Simulation summary

With HSE06, we obtain for the double perovskite Cs2LiLuCl6 (100) surface (a half-occupied layer of Cs2Cl2 termination above LiLuCl4, from the bulk band edges) an electron affinity of 0.29 eV.
With r2SCAN, we obtain for the (11-1) surface of Cu2Ga2SeS3 (C2) (ending in GaS2 over Cu, from the bulk band edges) an electron affinity of 4.21 eV.
With r2SCAN, we obtain for the (20-1) surface of Cu2Al2SeS3 (C2) (ending in S over Al, from the bulk band edges) an electron affinity of 3.64 eV.
Calculations on the AgAuF5 (01-1) surface (P-1) (F termination above F and AgAuF, from the bulk band edges) with HSE06 yield an electron affinity of 6.76 eV.